Q: What does r2SCAN+rVV10 give for the reaction OH* + aniline → NHPh* + H2O on non-crystalline InGaZnO₄ with 6.9 surface OH groups per square nanometer (supercell area of 1.16 nm²) (remark: not checked against measurements; one patch of a glass that a learned potential made; the slab has a lower form)?
A: The reaction energy (from the separated reactants to the adsorbed products) is -0.86 eV.

Task: estimate the optB88-vdW//rev-vdW-DF2 result for HCOOH* → CHOH* + O* on Mo(110) precovered with 10.7 F/nm² (A = 1.12 nm²) (remark: not checked against measurements; the layer rearranges into a higher form than its reference, and a lower one may exist; the layer has a lower arrangement that the search missed).
Answer: reaction energy (each species adsorbed separately) -1.08 eV

Task: estimate the HSE06 on r2SCAN geometries result for an In atom (bonded to 5 O; 3.86 Å from the defect) at an O vacancy holding one H (charge -1; as H on metal; the missing O was bonded to 1 Ga and 2 Zn; nearest metals Zn at 2.0 Å, Zn at 2.0 Å, Ga at 2.1 Å, In at 2.6 Å and Ga at 3.3 Å) in amorphous In-Ga-Zn-O (In:Ga:Zn = 5:1:3) (remark: such values missed their lab check, which had only other elements; a learned potential made the glass; metals trap two of the electrons, and in HSE06 such forms are almost never as stable as charge +1).
Answer: quadrupole coupling C_Q of ¹¹⁵In -167 MHz

Task: estimate the r2SCAN+rVV10 result for a shorted capacitor of wurtzite GaN (0001) between WSi2(110) electrodes (8 cation planes thick, tetragonal WSi2 strained to fit the film, abrupt single-domain model, planes counted from the interface that the polarization points away from) (remark: not checked against measurements; the electrode is strained by up to 6.1%; an electrode reconstructed).
Answer: mean cation Bader charge in cation plane 7 1.61 e and mean cation Bader charge in cation plane 8 1.27 e

Q: What does CCSD(T)//ωB97X-D3(BJ) give for the gas-phase ion-pair formation e⁻ + PtCl4 → PtCl3⁺ + Cl⁻ + e⁻ (remark: not checked against measurements)?
A: The thermochemical threshold energy at 0 K is 8.03 eV.

Q: What does r2SCAN ΔSCF on r2SCAN+rVV10 geometries give for a C atom (bonded to O and 2 C) of intact adsorbed acetone on amorphous SiO₂ after drying, with 1.4 free OH/nm² and exposed, strained Si centers (surface coverage 0.69 nm⁻²) (remark: its lab check passed, but had no case like this; one small patch, and a learned potential made the glass; the surface is metastable, as it has a lower form; at best metastable, as a reacted form is lower; less sure, as electrons probably drifted into a level that the hole pulls down)?
A: The core-level C 1s binding energy (from the vacuum level of the adsorbate-free surface, calibrated to one measured line) is 294.81 eV.

Q: What does DD-r2SCAN give for the O–C complex (ON–CN) in cubic BN (most favourable atomic arrangement for each defect charge) (remark: not checked against measurements)?
A: The relaxation volume (charge 0) is 2.2 Å³, the slope of the formation energy with tensile biaxial strain in the (001) plane (charge 0, minimum over orientations) is -92 meV/%, the slope of the formation energy with tensile biaxial strain in the (001) plane (charge 0, maximum over orientations) is -84 meV/%, the slope of the formation energy with tensile strain under uniaxial stress along [110] (charge 0, minimum over orientations) is -53 meV/% and the slope of the formation energy with tensile strain under uniaxial stress along [110] (charge 0, maximum over orientations) is -37 meV/%.

Task: estimate the ωB97M-V//ωB97X-D3(BJ) result for the gas-phase dissociation In(SiMe3)Cl2 → In(SiMe3)Cl + Cl (remark: not checked against measurements).
Answer: bond dissociation energy at 0 K 4.01 eV

Task: estimate the HSE06 (relaxed in HSE06) result for V_O defect in amorphous In-Ga-Zn oxide, In/Ga/Zn = 1/3/2 (168-atom cell, configuration 7) (remark: a learned potential made the glass; not checked against measurements; the highest saddle's energy is only estimated).
Answer: long-range migration barrier from the deepest site (charge +2) 1.38 eV

Task: estimate the rev-vdW-DF2 result for solid Zr(C4H14NSi2)(OiPr)(C5H5)2 (C4H14NSi2 has SMILES C[SiH](C)[N-][SiH](C)C) (molecular solid, space group P21/c, 4 f.u. per primitive cell, ordered approximation to the disordered crystal).
Answer: density 1.357 g/cm³ and lattice constant along the unique axis 15.578 Å

Q: What does r2SCAN meta-GGA give for an O atom (bonded to 2 In, 1 Ga and 1 Zn; 2.51 Å from the defect) at an O vacancy (charge 0; the missing O was bonded to 3 In and 1 Zn; nearest metals Zn at 1.5 Å, In at 2.0 Å, In at 2.4 Å, In at 2.7 Å and In at 3.4 Å) in amorphous In-Ga-Zn-O (In:Ga:Zn = 3:1:2) (remark: such values missed their lab check; a learned potential made the glass; includes a lasting rearrangement of the glass)?
A: The quadrupole coupling C_Q of ¹⁷O is 3.42 MHz and the field-gradient asymmetry η is 0.60.

Q: What does optB88-vdW//r2SCAN+rVV10 give for the reaction O-H* + HfCp2Me2 → O-Hf(C5H5)2Me* + CH4 (HfCp2Me2 = bis(cyclopentadienyl)dimethylhafnium) on amorphous WO3 with 4.1 OH per nm² (a model of tungsten's native oxide) (1.46 nm² cell) (remark: r2SCAN+rVV10 missed its lab check on barriers; a lower path may exist; one patch of a glass that a learned potential made)?
A: The activation barrier (from the adsorbed state) is 0.18 eV and the transition-state energy (relative to the separated reactants) is -0.93 eV.

Q: What does LAK on r2SCAN geometries give for an O atom (bonded to 4 In; 3.43 Å from the defect) at an O vacancy (charge +2; the missing O was bonded to 2 In and 1 Ga; nearest metals In at 2.5 Å, In at 2.6 Å, Ga at 2.9 Å, Ga at 3.1 Å and In at 3.5 Å) in amorphous indium-gallium oxide (3:1 In:Ga) (remark: such values missed their lab check; a learned potential made the glass)?
A: The quadrupole coupling C_Q of ¹⁷O is -3.50 MHz.

Q: What does HSE06 hybrid DFT give for L21 Ni₂ZrAl (at the r2SCAN equilibrium geometry) (remark: the lattice has imaginary phonons at 295 K in one or more functionals)?
A: The mean Fermi velocity is 4.91 ×10⁵ m/s.

Task: estimate the a collision-limit estimate on r2SCAN-D4//PBE0-D3(BJ) with Lindemann falloff result for the gas-phase reaction CH3CHCHN(CH3)CH3 → CH3N(CH3)CHCHCH2 + H (remark: not checked against measurements).
Answer: log10 of an upper bound on the rate constant in s⁻¹ (300 °C, in 100 Pa of N2) -13.1

Q: What does r2SCAN+rVV10 give for a 2-atom In cluster on Ru(0001), with a full layer of H in fcc hollows (most stable horizontal arrangement)?
A: The shortest In-In distance within the cluster is 3.26 Å, the shortest distance to a surface H atom is 2.27 Å, the net Bader charge on the cluster is 0.95 e, the net Hirshfeld spin moment on the cluster is 0.0 μB and the adhesion energy against the free cluster frozen in this shape (positive if bound) is 3.80 eV.

Q: What does PBEsol (partly with r2SCAN force constants) + T-matrix and Boltzmann transport give for the H interstitial (Hᵢ) in Ge (BTE-RTA, T = 300 K, q = -1, n_def = 1e20 cm⁻³, carrier-phonon scattering not included) (remark: the same calculation in r2SCAN missed its lab check on dopants that give free carriers; from a small supercell, whose images affect the defect strongly; the host's gap nearly or wholly closes in this functional; sensitive to a small gap between the defect's levels)?
A: The phonon frequency (below which 50% of the heat is carried) is 1.0 THz and the phonon mean free path (below which 50% of the heat is carried) is 720 nm.

Task: estimate the RPBE on rescaled rev-vdW-DF2 geometries result for inward diffusion of H at the Nb(110) surface (1.6 H atoms/nm², from its most stable site up to 2.15 Å deep to that 2.15 to 4.3 Å deep).
Answer: overall barrier (without zero-point energy) 0.14 eV

Task: estimate the r2SCAN+rVV10 result for the etch step PF3(g) → F (on 3 Sr and 1 Ti) + PF2 (on 1 O and 2 Sr) (PF3 breaking its P-F bond) on bare tetragonal SrTiO3(001), SrO-ended (1.21 nm² cell).
Answer: zero-point correction to the reaction energy (from the separated reactants to the product) 0.02 eV

Task: estimate the r2SCAN + defect scattering theory result for a substitutional Pt dopant (PtRh) in Rh (Fm3̄m) (remark: spin-orbit coupling would change it).
Answer: residual resistivity in the dilute limit 0.171 μΩ cm per at.%

Q: What does harmonic transition-state theory on rev-vdW-DF2 give for the loss of hydrogen from SiH₃OCH(CH₂N(CH₃)₂)(CH₃)* to form SiH₂OCH(CH₂N(CH₃)₂)(CH₃)* and H* on the Si-terminated (111) facet of NiSi₂ (remark: this method missed its lab check on barriers; it probably has a faster way to split)?
A: The log10 of the forward rate constant in s⁻¹ (200 °C) is 4.5, the log10 of the forward rate constant in s⁻¹ (300 °C) is 5.8, the log10 of the forward rate constant in s⁻¹ (400 °C) is 6.8, the log10 of the backward rate constant in s⁻¹ (300 °C, per site at unit coverages) is -1.1 and the log10 of the reaction probability per collision from the gas (300 °C) is -5.1.

Q: What does PBE0-D3(BJ)//ωB97X-D3(BJ) give for the gas-phase dissociation Ru(acac)(CO)2 → Ru(acac)(CO) + CO (acac: acetylacetonato) (remark: not checked against measurements)?
A: The bond dissociation energy at 0 K is 2.45 eV.

Q: What does r2SCAN meta-GGA give for Pca2₁ HfO₂ with 12.5% Er on cation sites, compensated by vacancies on 3.12% of O sites (fully relaxed, single Hf₂₈Er₄O₆₂ SQS) (remark: not checked against measurements)?
A: The Hill bulk modulus is 208 GPa and the Hill shear modulus is 94 GPa.

Q: What does ωB97M-V//ωB97X-D3(BJ) give for the gas-phase dissociation Si(iBu)F3⁺ → SiF3⁺ + iBu (remark: not checked against measurements)?
A: The dissociation energy at 0 K is 2.94 eV.

Task: estimate the r2SCAN meta-GGA result for Ni at the coincidence interface of Cu(111) with N-terminated TiN(111) (one solute atom per 0.66 nm², matched at 4:3 surface cells, rotated by 30°, TiN strained by -2.4% and -2.4%) (remark: not checked against measurements; an idealized interface, with no sites tried inside the TiN).
Answer: free-surface segregation energy from a substitutional site in bulk Cu (negative if bound) (solute on the TiN fracture surface) -0.26 eV

Q: What does r2SCAN meta-GGA give for wurtzite GaN with Li on 2.08% of the cation sites and Hf on 4.17% of the cation sites (stress-free, one quasi-random Ga45Hf2LiN48 cell) (remark: not checked against measurements)?
A: The electromechanical coupling kt² is 2.0 %.

Q: What does r2SCAN+rVV10 give for a β-Ga₂O₃ film (C2/m phase, (001) orientation, free-standing, 6 cation layers) (indexed on a 12.2 × 3.0 × 5.8 Å cell, 2×1 cell, with 1 × (O replaced by 2 Cl) on each face per 37 Å² cell) (remark: not checked against measurements)?
A: The mean bond length of O bound to 4 cations (at the surface) is 2.01 Å and the mean Bader charge of O bound to 4 cations (at the surface) is -1.31 e.

Q: What does r2SCAN-D4/SMD//B3LYP-D4 give for the aqueous cleavage of the Ti-N bond of Ti(OH)3-NH2 (a cluster model of the oxidised surface of a nitride of Ti) by HO2⁻ (keeping its O-O bond) (explicit solvation by 3 further H2O, 1 mol dm⁻³ etchant, mechanism in which the metal first coordinates the new ligand) (remark: this method missed its lab check; the metal has fewer neighbors than in many solids, so may react far more easily than its film; the metal may hold too few waters; ωB97M-V's barriers on metals are below measured ones)?
A: The Gibbs energy barrier at 25 °C (largest rise from the reactants or any minimum reached first) is 35.5 kJ/mol and the log10 of the Eyring rate per bond in s⁻¹ (25 °C, 1 mol/L of etchant) is 6.6.

Q: What does RPBE//rev-vdW-DF2 give for scission of surface-bound Al(C₂H₅)₃ into surface-bound Al(C₂H₅)₂ and C₂H₅ on the Al/Ni termination of NiAl(110) (remark: the reactant is unbound in this method, so this means little)?
A: The activation barrier from the adsorbed reactant is 0.26 eV.

Task: estimate the ωB97M-V//ωB97X-D3(BJ) result for gaseous GeMe2(iPr) (name: isopropyldimethylgermanium) (remark: not checked against measurements).
Answer: vertical ionization energy 7.07 eV, adiabatic ionization energy 6.13 eV, vertical electron affinity 0.55 eV, adiabatic electron affinity 1.33 eV and anion vertical detachment energy 1.80 eV

Task: estimate the r2SCAN+rVV10 result for a rutile cell of 8 TiO₂ formula units in which 1 La and 1 P occupy Ti sites (most stable ordering identified (P1), optimized at zero stress, undistorted rutile axes labeled so that a ≤ b) (remark: not checked against measurements; the rutile cell is partly reconstructed; undoped rutile TiO2 comes out much too soft; includes local shifts around the defects).
Answer: mean polar displacement of Ti along a 0.026 Å, mean polar displacement of Ti along b 0.059 Å, mean polar displacement of Ti along c 0.077 Å and ionic polarization from formal charges 49.6 μC/cm²

Task: estimate the ωB97X-D3(BJ) result for gaseous GaMe2(OSiMe3)⁺ (doublet, cation of: dimethyl(trimethylsiloxo)gallium).
Answer: zero-point energy 5.045 eV